First-principles data

Compound & System & Functional & Remark & Areal density of contacts between oxygen in the film and ruthenium in the electrode [per nm²] & Shortest distance from a film oxygen atom to an electrode ruthenium atom [Å] & Interatomic distance averaged over O(film)···Ru(electrode) contacts [Å] & Areal density of contacts between hafnium in the film and ruthenium in the electrode [per nm²] & Shortest distance from a film hafnium atom to an electrode ruthenium atom [Å] & Interatomic distance averaged over Hf(film)···Ru(electrode) contacts [Å] \\
\hline
a shorted capacitor of polar (Pca21) Hf0.5Zr0.5O2 (111) between Ru(0001) electrodes & 6 cation planes thick, ordered alloy, hcp Ru strained to fit the film, abrupt single-domain model, polarization counted from cubic fluorite, with 1/2 O removed and 1/2 F added for each outermost cation at its top interface, polarized toward the top interface, at the interface that the polarization points toward & r2SCAN+rVV10 & not checked against measurements & 4.4 & 2.03 & 2.07 & 15.5 & 2.86 & 3.28 \\